Simulation summary

Calculations on the recoil ejection of F from the surface of hydroxylated monoclinic HfO2(-111), with 2.3 terminal OH and 2.3 bridging OH per nm², then modified (OH replaced by F: 3.1 per nm²) (kick along the outward normal to the F atom, which has 2 F-Hf bonds to the surface and lies 0.81 Å below the highest atom, 1.31 nm² cell at 0 K, one trajectory after a recoil of 7.957 eV) with r2SCAN molecular dynamics yield a largest force drawing F back toward the surface of 2.65 eV/Å, a height of the F atom above its initial position when the force peaks of 0.72 angstrom, a θ_exit (from the surface normal, as the F comes clear) of 2 degrees, a kinetic energy of the outgoing fluorine atom transverse to the surface normal as it comes free of 0.00 eV, an Ek(slab) when the F gets clear of the surface of 0.35 eV and a largest displacement of any substrate atom when the fluorine atom breaks free of the surface of 0.39 angstrom.